Calculated properties

Ga2Nd2O7Sr(01-1) in P1 / r2SCAN meta-GGA / specific surface energy: 1.33 J m-2
Cu2Te3(111) in C2/m / r²SCAN+rVV10 / specific surface energy: 0.38 J m-2
BaCoGa6(113) in P4/mmm / r2SCAN meta-GGA / specific surface energy: 0.94 J m-2
H4MgRb2(010) in Pnma / r2SCAN meta-GGA / specific surface energy: 0.22 J m-2
inverse Heusler CoFe2Si(331) / r2SCAN meta-GGA / specific surface energy: 2.46 J m-2
AlIrOsZr(100) in F-43m / r2SCAN meta-GGA / specific surface energy: 2.74 J m-2
PoRuZr(111) in F-43m / r2SCAN meta-GGA (remark: may be polar) / specific surface energy: 1.43 J m-2
KSrPO4 (potassium strontium phosphate) in Pnma, (210) surface plane / r2SCAN meta-GGA / specific surface energy: 0.64 J m-2
BiSe2 in P-3m1, (11-22) surface / r²SCAN+rVV10 / specific surface energy: 0.21 J m-2
SbZr3(100) in I-4 / r2SCAN meta-GGA / specific surface energy: 1.64 J m-2
Pb15NiS32 in I4, (001) surface, no spin / r2SCAN meta-GGA (remark: may be polar) / specific surface energy: 0.32 J m-2
GeP4Sr4(210) in P-43n / r2SCAN meta-GGA (remark: may be polar) / specific surface energy: 0.79 J m-2
Al16O40PdTi7(101) in Pmm2 / r2SCAN meta-GGA / specific surface energy: 1.08 J m-2
Pr4MgNi in F-43m, (100) surface, no spin / r2SCAN meta-GGA / specific surface energy: 0.94 J m-2
Pt3Te8(10-11) in P-3m1 / r2SCAN meta-GGA / specific surface energy: 0.32 J m-2
AsNaSr(10-11) in P-62m / r2SCAN meta-GGA / specific surface energy: 0.66 J m-2
Br16H2Mg9O2S24W12(100) in C2 / r2SCAN meta-GGA / specific surface energy: 0.87 J m-2
Cl2Cu3O(051) in Imm2 / r2SCAN meta-GGA / specific surface energy: 0.20 J m-2
Sc28InAs24Te8 in P-3m1, (0001) surface / r²SCAN+rVV10 / specific surface energy: 0.36 J m-2
C16CaHf31N16(10-11) in R3m / r2SCAN meta-GGA / specific surface energy: 1.65 J m-2
Re5Sc3W(10-11) in R-3m / r2SCAN meta-GGA / specific surface energy: 2.75 J m-2
Al13Ti7(115) in P4/mmm / r2SCAN meta-GGA / specific surface energy: 1.39 J m-2
Ru2SbTaTeZr(101) in P-4m2 / r2SCAN meta-GGA (remark: may be polar) / specific surface energy: 1.78 J m-2
Ge3MnNi5(11-22) in P6_3/mcm / r2SCAN meta-GGA / specific surface energy: 1.40 J m-2
Bi4Ni2Pb3(001) in Pmn2_1, without spin polarization / r2SCAN meta-GGA / specific surface energy: 0.17 J m-2
Ba3Cu2F3NaSe3(101) in Pmmn / r2SCAN meta-GGA / specific surface energy: 0.46 J m-2
Ni3N (nickel nitride) in P6_322, (0001) surface plane, without spin polarization / r2SCAN meta-GGA / specific surface energy: 2.01 J m-2
AgIn2Sc5(001) in Cmmm / r2SCAN meta-GGA / specific surface energy: 1.22 J m-2
(C16H17ONTe)(C16H17O2N) in P1, (011) surface plane / r²SCAN+D4 / specific surface energy: 0.07 J m-2
HfPt2 in Fm-3m, (311) surface / r2SCAN meta-GGA (remark: perhaps lowered by a distortion) / specific surface energy: 1.04 J m-2
Zr3Pt4As4 in P-43m, (100) surface / r2SCAN meta-GGA (remark: may be polar) / specific surface energy: 1.30 J m-2
Co3NiSn6Te6(010) in P1 / r2SCAN meta-GGA / specific surface energy: 0.55 J m-2